DFT results

compound, space group, system, theory, remark, result
a-InGaO (In:Ga = 3:1), -, "In atom (with a share of the trapped electrons; neighbours O at 2.14, 2.31, 2.31 and 2.45 Å; nearest metal In at 2.91 Å; 4.28 Å from the defect) at interstitial H (charge -1; as a hydroxyl; nearest metals Ga at 2.7 Å, Ga at 2.7 Å, In at 2.8 Å, In at 2.8 Å and Ga at 3.2 Å)", r2SCAN, "a learned potential made the glass; metals trap two of the electrons, and in HSE06 such forms are almost never as stable as charge +1; includes a lasting rearrangement of the glass", number of s electrons gained within the atom's sphere on introducing the defect 0.16
the reaction Ru(acac)3* → Ru(CH3C(O)CC(CH3)O)(acac)2* + H* on Al-terminated RuAl(100) precovered with 11.2 H per nm², -, "1.61 nm² cell, acac: acetylacetonate", RPBE//rev-vdW-DF2, "the barrier may be far too high, as the path may not begin at the reactant's lowest pose; it binds differently on the clean surface", "change in transition-state energy from the clean surface, with both energies relative to the gas -0.69 eV"
"W/o-Hf₀.₅Zr₀.₅O₂/W stack in short circuit ((001)-oriented Pca2_1 film, (110)-oriented metal)", -, "8 cation planes thick, ordered alloy, bcc W strained to fit the film, abrupt single-domain model, polarization counted from cubic fluorite, with Hf in place of all the outermost cations at its top interface", PBEsol on r2SCAN+rVV10 geometries, not checked against measurements, "up-minus-down polarization difference in n-type SBH, averaged over both electrodes -0.01 eV; areal energy difference ΔE/A (polarised up minus polarised down) 0.02 J/m2"
AlOs, Pm3̄m, "free-standing (111) slab, 0.43 nm thick,, 5 atomic layers, both faces Al-terminated", r2SCAN, "magnetic here, unlike the bulk, perhaps spuriously; functionals differ widely on its moments", maximum magnetic moment per atomic site 0.52 μB; minimum atomic magnetic moment m_min (negative when opposite to the largest moment) -0.01 μB; sum of local magnetic moments per 5-atom cell 1.02 μB